Computed values

At the DFT-LDA level, a Zn substitutional on Ge (ZnGe) in Sr2NiGe (space group R3m, no. 160) (1 in 7) shows an electronic density of states near the Fermi level (within about 0.4 eV) of 0.834 states/eV per atom.

According to r2SCAN meta-GGA, the (100) surface of RbKS (space group Pnma) (12.2 Å film) has an E_surf of 0.28 J m-2.

At the SCAN+rVV10 level, a Sn substitutional on Ir (SnIr) (12-fold site) in Ir3Si (space group I4/mcm, no. 140) (1 in 24) shows an electronic density of states near the Fermi level (within about 0.4 eV) of 0.418 states/eV per atom.

According to r2SCAN0, a Nb substitutional on Sn (NbSn) in rocksalt SnSe (6.25% Nb) (remark: doubtful: the moment doesn't fit the electron count, so bands are partly filled on this k-mesh) has a theoretical gap between the highest occupied and lowest unoccupied levels of 0.000 eV, a total spin magnetic moment of the cell of 3.25 Bohr magnetons and a highest spin magnetic moment among all atomic sites of 2.114 Bohr magnetons.

According to PBEsol+DMFT, a (001)-oriented slab of Mn4GeS8 (about 14 Å thick (on the ordered crystal's own axes)) has a largest paramagnetic-state d-shell local moment at long times of 2.228 Bohr magnetons and a largest unscreened (instantaneous) d-shell local moment of 2.763 Bohr magnetons.

At the DFT (PBEsol) level, a neutral Se-on-Sn antisite (next to 4 Se and 2 Te) in Sn3TeSe3 (space group P21/m) (28-atom cell) shows an electronic density of states near the Fermi level (within about 0.4 eV) of 0.403 states/eV per atom.

At the r2SCAN meta-GGA level, Y4SnN2S (space group P-6m2, no. 187) shows a lattice parameter a of 3.582 Å and a cell parameter along the c axis of 13.93 Å.

According to r2SCAN+SOC, the W2Al (11-20) surface (space group P-3m1, no. 164) (11.1 Å film) has a workfunction of 4.87 eV.

At the HSE06 hybrid DFT level, a Sr substitutional on La (SrLa) in CaLaPd5P2 (space group P4/mmm, no. 123) (1 in 4) shows an electronic density of states near the Fermi level (within about 0.4 eV) of 0.192 states/eV per atom.

According to HSE06 hybrid DFT, EuZnIn (space group Imm2, no. 44) has an E_form of -0.44 eV per atom.

At the r2SCAN+rVV10 level, the (110) surface of BaMnAs2O8 (space group C2/m) (8.9 Å film) (remark: not the ground state) shows an ionization potential (IP) of 6.58 eV.

According to r2SCAN+D3(BJ), a Sc substitutional on Y (ScY) in Y4PdGa12 (space group Im-3m, no. 229) (25% Sc) has an electronic density of states near the Fermi level (within about 0.4 eV) of 0.249 states/eV per atom.

At the HSE06 hybrid DFT level, an Au substitutional on Pd (AuPd) (site 3 of 4) in Ti2Pd9Ge (space group P4/mmm, no. 123) (1 in 36) shows a substitution energy E_sub of 0.60 eV.

According to r2SCAN+SOC, the (10-10) surface of Pd6Ge2S (space group P-62m) (12.0 Å film) has an electronic density of states near the Fermi level (within about 0.2 eV) of 0.417 states/eV per atom.

At the MACE-MPA-0 (machine-learned potential) level, La2PtPd2 (space group Immm, no. 71) shows an arithmetic mean of the Voigt and Reuss shear moduli of 22.58 GPa, a Young's modulus E in the Hill approximation of 61.44 GPa, a Poisson's ratio (Hill) of 0.361, a polycrystalline longitudinal sound velocity of 3.263 km/s, a S-wave velocity of the polycrystalline material of 1.523 km/s and a Debye temperature from elastic constants of 178.5 K.

According to DFT (PBEsol), a neutral Ta-on-Ti antisite (TaTi) in ZrTiTa2N4 (space group Pmm2, no. 25) (32-atom cell) has an electronic density of states near the Fermi level (within about 0.4 eV) of 0.346 states/eV per atom.

According to LDA+SOC, La3RhIn4 (space group Im-3m, no. 229) has an electronic density of states near the Fermi level (within about 0.4 eV) of 1.119 states/eV per atom.

According to DFT (PBEsol), CaMg5Sn6 (space group C2/m, no. 12) has a theoretical energy band gap of 0.00 eV.

According to HSE06 hybrid DFT, a neutral Zr vacancy defect (VZr) in a sheet of ZrCl (36-atom cell) (remark: doubtful) has a workfunction of 4.64 eV.

According to r2SCAN+rVV10, SiSn (space group Pmna, no. 53) has an electronic density of states near the Fermi level (within about 0.2 eV) of 0.075 states/eV per atom.

At the r2SCAN meta-GGA level, an Ir substitutional on Cu (IrCu) in stannite-type Cu2HgSiTe4 (1 in 8) (remark: doubtful: the moment doesn't fit the electron count, so bands are partly filled on this k-mesh) shows a theoretical gap between the highest occupied and lowest unoccupied levels of 0.000 eV.

According to HSEsol, a (100)-oriented slab of CaPdAuGa2 (about 8 Å thick (on the ordered crystal's own axes), with Ag for the outermost Au) has an electronic density of states near the Fermi level (within about 0.2 eV) of 0.506 states/eV per atom.

According to HISS, a neutral native Ge interstitial (Ge_i) in CaMgGe (space group P4/nmm, no. 129) (48-atom cell) (remark: doubtful) has a theoretical largest gap near EF of 0.334 eV and a theoretical gap between the highest occupied and lowest unoccupied levels of 0.334 eV.

At the r2SCAN meta-GGA level, a Si substitutional on P (SiP) (site 3 of 5) in In4Al2P5As (space group Cm, no. 8) (1 in 15) shows a lattice parameter a of 17.91 Å, a b lattice parameter of 4.099 Å, a cell parameter along the c axis of 8.215 Å, an average of the 4 shortest interatomic distances from the doping site of 2.510 Å and an atomic volume change ΔΩ/Ω0 of 0.540 %.

At the optPBE-vdW level, NpSi2 (space group C2/c) shows an electronic density of states near the Fermi level (within about 0.4 eV) of 1.676 states/eV per atom and a highest spin magnetic moment among all atomic sites of 3.519 Bohr magnetons.

According to PBEsol+DMFT, NbAu8 (space group I4/mmm) has a largest paramagnetic-state d-shell local moment at long times of 0.478 Bohr magnetons, a largest unscreened (instantaneous) d-shell local moment of 1.870 Bohr magnetons and a mass enhancement factor of 1.182.

According to r2SCAN+rVV10, the CaNiIn4 (1 1 0) surface (space group Cmcm, no. 63) (4.2 Å film) has an E_surf of 1.04 J m-2.

According to rVV10, a 2D sheet of SbP (space group P-1, no. 2) (4 layers) (remark: doubtful) has a cleaving energy of 0.45 J m-2.

According to DFT (PBEsol), Pb3TeO4I2 (space group Amm2, no. 38) has an arithmetic mean of the Voigt and Reuss shear moduli of 23.84 GPa, a Young's modulus E in the Hill approximation of 60.86 GPa, a Poisson's ratio (Hill) of 0.276, a polycrystalline longitudinal sound velocity of 3.086 km/s and a S-wave velocity of the polycrystalline material of 1.716 km/s.

According to HISS, a neutral Co interstitial in CoZnSnO4 (space group Imma) (28-atom cell) has a total spin magnetic moment of the cell of 13.79 Bohr magnetons and a highest spin magnetic moment among all atomic sites of 2.665 Bohr magnetons.

At the HSE06+D3 level, a 2D sheet of PtS2 (space group R-3m, no. 166) (1 layer) shows a theoretical direct gap Eg,dir of 2.890 eV.

According to vdW-DF-cx, the CoNi2Al4 (0001) surface (space group R-3m, no. 166) (12.9 Å film) (remark: doubtful: it includes the strain energy of another functional's geometry) has an E_surf of 1.97 J m-2.